- tetragonal Bi2ThO4Te (102) surface [P4/mmm]: r2SCAN+rVV10 specific surface energy 0.74 J m-2
- triclinic Hf4Zr16O37S [P1], compare: mixture: PBEsol GGA-PBEsol atomic volume 12.21 Å^3/atom, PBEsol formation enthalpy ΔHf at 0 K -3.352 eV atom⁻¹
- monoclinic IrIn31Sb32 [Cm]: RPBE (remark: relaxed again to a volume 9% larger than its try's) ΔE_C (RPBE) 2.78 eV
- cubic La3Al5O12 [Ia-3d]: HSE06 calculated direct band gap 5.24 eV, ρ 5.21 g/cc, formation energy with respect to competing phases 55 meV/atom